Simulation summary

formula & case & method & remark & result \\
\hline
low-density a-InGaZnO4 model with ρ = 5.53 g·cm⁻³ & O atom (bonded to 2 In and 1 Ga; 3.38 Å from the defect) at an O vacancy holding two H (charge 0; as two H on metals; the missing O was bonded to 3 In and 1 Ga; nearest metals Ga at 1.9 Å, In at 2.3 Å, In at 2.4 Å, In at 2.8 Å and Zn at 3.3 Å) & LAK on r2SCAN geometries & such values missed their lab check; a learned potential made the glass; includes a lasting rearrangement of the glass & ¹⁷O quadrupolar coupling constant C_Q 4.75 MHz \\
Pd(111) (clean surface) & ordered monolayer of the carboxylic acid C11H5F17O2 (R-COOH → RCOO* + ½ H2, R = 1H,1H,2H,2H-perfluorodecyl), grafting density 3.05 molecules/nm², 1 per simulation cell & BEEF-vdW on rev-vdW-DF2 geometries & this kind of calculation missed its lab check; r2SCAN+rVV10's magnetism here may be an artefact; such changes were mostly too negative & work function difference (coated minus uncoated) 0.78 eV \\